We ran HSE06 with spin–orbit coupling on positive charge carriers (holes) in Mg<sub>3</sub>BO<sub>6</sub>H<sub>3</sub> (P6<sub>3</sub>/m) (remark: The holes are so heavy that they may hop rather than move in bands, which the calculation assumes) and found that its Seebeck coefficient at 300 K and a carrier concentration of 1e+18 cm⁻³ is 886 μV K⁻¹, its Seebeck coefficient at 300 K and a carrier concentration of 1e+19 cm⁻³ is 688 μV K⁻¹, its Seebeck coefficient at 300 K and a carrier concentration of 1e+20 cm⁻³ is 489 μV K⁻¹ and its Seebeck coefficient at 300 K and a carrier concentration of 1e+21 cm⁻³ is 291 μV K⁻¹.
When positive charge carriers (holes) in AgSbO<sub>3</sub> (Fd-3m) is calculated with r²SCAN with spin–orbit coupling (remark: The undoped crystal's own electrons and holes change the coefficient by 10 μV/K or more up to 10¹⁸ per cm³ at 600 K and up to 10¹⁹ at 900 K, and the second set's often at heavier doping and lower temperature too. Those values, of which some even have their sign reversed, hang on the gap, and on giving electrons and holes the same relaxation time. r2SCAN usually makes a gap too narrow. HSE06 gives these bands a gap of 2.00 eV; The holes are so heavy that they may hop rather than move in bands, which the calculation assumes), the Seebeck coefficient at 300 K and a carrier concentration of 1e+18 cm⁻³ is 743 μV K⁻¹, the Seebeck coefficient at 300 K and a carrier concentration of 1e+19 cm⁻³ is 545 μV K⁻¹, the Seebeck coefficient at 300 K and a carrier concentration of 1e+20 cm⁻³ is 353 μV K⁻¹ and the Seebeck coefficient at 300 K and a carrier concentration of 1e+21 cm⁻³ is 196 μV K⁻¹.
When electrons in ilmenite-type ZnTiO3 (R-3) is calculated with HSE06 with spin–orbit coupling, the Seebeck coefficient at 300 K and a carrier concentration of 1e+18 cm⁻³ is -799 μV K⁻¹, the Seebeck coefficient at 300 K and a carrier concentration of 1e+19 cm⁻³ is -600 μV K⁻¹, the Seebeck coefficient at 300 K and a carrier concentration of 1e+20 cm⁻³ is -402 μV K⁻¹ and the Seebeck coefficient at 300 K and a carrier concentration of 1e+21 cm⁻³ is -205 μV K⁻¹.
We ran r²SCAN with spin–orbit coupling on electrons in In2TeSe (P-6m2) (remark: The undoped crystal's own electrons and holes change the coefficient by 10 μV/K or more up to 10¹⁸ per cm³ at 600 K and up to 10¹⁹ at 900 K, and the second set's often at heavier doping and lower temperature too. Those values hang on the gap, and on giving electrons and holes the same relaxation time. r2SCAN usually makes a gap too narrow. HSE06 gives these bands a gap of 0.59 eV) and found that its Seebeck coefficient at 300 K and a carrier concentration of 1e+18 cm⁻³ is -204 μV K⁻¹, its Seebeck coefficient at 300 K and a carrier concentration of 1e+19 cm⁻³ is -71 μV K⁻¹ and its Seebeck coefficient at 300 K and a carrier concentration of 1e+20 cm⁻³ is -22 μV K⁻¹.